DFT results

fluorinated wurtzite ZnO(0001), with 5.6 bridging F per nm², recoil ejection of O from the surface, single trajectory, O bonded to 4 Zn atoms of the slab and 1.69 Å lower than the highest atom, given 8.959 eV of kinetic energy along the outward normal, 1.08 nm² supercell, T = 0 K by r2SCAN molecular dynamics -> kinetic energy of O along the surface normal at t = 58.63 fs 0.81 eV, kinetic energy of O along the surface normal at t = 76.62 fs 0.59 eV
hydroxylated monoclinic HfO2(-111) with 2.3 terminal OH and 2.3 bridging OH per nm², recoil ejection of O from the surface, single trajectory, O bonded to 3 Hf atoms of the slab and 1.75 Å lower than the highest atom, given 10.97 eV of kinetic energy along the outward normal, 1.31 nm² supercell, T = 0 K by r2SCAN molecular dynamics -> kinetic energy of O along the surface normal at t = 54.88 fs 1.35 eV, kinetic energy of O along the surface normal at t = 66.88 fs 1.18 eV
(110) surface of aluminum, initially bare, with 13.3 oxygen atoms added per square nanometer, recoil ejection of O from the surface, 0.90 nm² slab at 0 K, outermost O with 2 bonds to substrate Al, launched at 10.72 eV along the outward normal, single run by r2SCAN molecular dynamics -> kinetic energy of O along the surface normal at t = 4.86 fs 9.05 eV, kinetic energy of O along the surface normal at t = 10.49 fs 5.68 eV, kinetic energy of O along the surface normal at t = 16.59 fs 3.04 eV, kinetic energy of O along the surface normal at t = 26.66 fs 1.75 eV, kinetic energy of O along the surface normal at t = 39.33 fs 1.11 eV, kinetic energy of O along the surface normal at t = 54.89 fs 0.78 eV